Calculations on MoSi2N4 on BiClTe with r2SCAN+rVV10 yield an interlayer binding energy of 14.5 meV/Å², an interlayer distance d of 3.55 Å and an interface dipole of -0.113 eV.

With r2SCAN+rVV10 with HSE06 band edges, we obtain for the hafnium(10-10)–single-layer tin diselenide interface (remark: the sheet didn't stay whole; this method failed a lab check: a barrier's change between two contacts, against spectra) a barrier height ΦBn of 0.665 eV and a barrier height ΦBp of 0.770 eV.

Calculations on Hg0.1875Zn0.8125Te/CdSe on GaSb(001) with HSE06+SOC yield a CBM of CdSe relative to Hg0.1875Zn0.8125Te of -0.950 eV, a VBM of Hg0.1875Zn0.8125Te relative to CdSe of 0.891 eV, a calculated band gap of Hg0.1875Zn0.8125Te of 1.45 eV and a calculated band gap of CdSe of 1.39 eV.

Calculations on TiAlN2(001) [rock salt (100)] on lithium cobalt oxide (10-14) with r2SCAN+rVV10 with HSE06 band edges (remark: this method failed a lab check: a barrier's change between two metals on one substrate) yield a barrier height ΦBn of 1.08 eV and a barrier height ΦBp of 3.17 eV.

With r2SCAN+rVV10, we obtain for P63/mmc Er(10-10) on Cmcm TiSi2(010) a W_sep of 3.43 J/m^2, a shortest nearest-neighbor distance across the interface of 2.65 Å and a contact potential difference of -1.76 eV.

With r2SCAN+rVV10 with HSE06 band edges, we obtain for a Li2PdO2(001)/monoclinic zirconia(11-1) junction a VBM of Li2PdO2 relative to ZrO2 of 1.28 eV and a CBM of Li2PdO2 relative to ZrO2 of -0.672 eV.

With r2SCAN+rVV10 with HSE06 band edges, we obtain for P21/c TlAsS2(001) on F-43m NbFeSb(100) a VBM of TlAsS2 relative to NbFeSb of -0.180 eV and a CBM of TlAsS2 relative to NbFeSb of 0.720 eV.

With hybrid DFT (HSE06), we obtain for SrGa2Si2O8 (space group Pnma, No. 62) (carriers: electrons) a smallest principal electron effective mass (HSE06) of 0.46 m_e, a largest principal electron effective mass (HSE06) of 0.48 m_e, an assured electron density-of-states effective mass (HSE06) of 0.46 m_e, an electron Fermi-surface complexity factor calculated with the HSE06 hybrid functional of 1, an assured electron Fermi-surface complexity factor Nv*K* at the HSE06 level of 1 and a minimum vertical separation between the two lowest conduction bands near the CBM (HSE06) of 1.76 eV.